Calculated properties

r²SCAN gives Ge (Fd-3m) with P on 0.781% of the Ge sites (3.4×10²⁰ cm⁻³) (periodic array of neutral dopants, at the undoped r2SCAN lattice, no spin-orbit coupling, conduction band edge taken at L) (remark: the same calculation in HSE06 missed its lab check; the sampled k-points may miss some valleys) an optical (conductivity) effective mass of electrons of 0.148 m_0 and a bare free-carrier plasmon energy of 1.78 eV.

r²SCAN predicts that an O atom (bonded to 2 In and 1 Ga; 3.25 Å from the defect) at an O vacancy holding two H (charge +2; as one H on metal and a hydroxyl; the missing O was bonded to 2 In and 2 Zn; nearest metals Zn at 1.7 Å, Zn at 1.9 Å, In at 2.9 Å, In at 3.4 Å and Ga at 3.5 Å) in amorphous InGaZnO4 (cooled at 270 K/ps) (remark: such values missed their lab check; a learned potential made the glass; includes a lasting rearrangement of the glass) has a ¹⁷O C_Q of 4.83 MHz and a quadrupolar asymmetry parameter η_Q of 0.30.

transition-state theory on ωB97M-V//r²SCAN+rVV10 gives the reaction O-[C3H9Si]* + InCp → O-In* + [C3H9Si]C5H5 (InCp = (cyclopentadienyl)indium) at a full inhibitor layer of (dimethylamino)trimethylsilane (bound by SiMe3(NMe2) + H* → SiC3H9* + C2H7N; 2.8 per nm²), less one molecule per cell, on amorphous SiO2 with 4.1 OH per nm² (1.45 nm² cell, gas at 10 Pa) (remark: not checked against measurements; one patch of a glass that a learned potential made; the slab has a lower form; with estimated vibrations) a log10 of the net rate per site in s⁻¹ at 150 °C, for this reaction in the absence of competing ones of -23.9, a log10 of the net rate per site in s⁻¹ at 250 °C, for this reaction in the absence of competing ones of -19.2 and a log10 of the net rate per site in s⁻¹ at 350 °C, for this reaction in the absence of competing ones of -16.0.

r²SCAN ΔSCF on HSE06 geometries predicts that an O atom (bonded to 3 Hf at 1.99 to 2.04 Å; 5.8 Å into the amorphous HfO2 from the interface) in a stack of amorphous HfO2 on amorphous InGaZnO4 (remark: atoms' shifts narrowly missed their lab check; one small model of the interface; the band offset between the layers probably has the wrong sign) has an O 1s chemical shift from the average binding energy in the bulk-like region of the amorphous InGaZnO₄ of -0.51 eV.